{"compound": "monoclinic LiTe2S", "space_group": "Cm", "method": "rVV10", "volume per atom [Å³ per atom]": 26.6}
{"compound": "tetragonal BeZnS2 (beryllium zinc sulfide)", "space_group": "P-4m2", "system": "under an applied pressure of 1.5 GPa", "method": "PBEsol", "volume per atom [Å³ per atom]": 16.3}
{"compound": "ZrAuGa", "space_group": "P-6m2", "method": "PET-OMAD-S (machine-learned potential)", "volume per atom [Å³ per atom]": 18.0}
{"compound": "ScAlN2", "space_group": "P3m1", "system": "at 5 GPa", "method": "PET-OMat-S (machine-learned potential)", "volume per atom [Å³ per atom]": 12.2}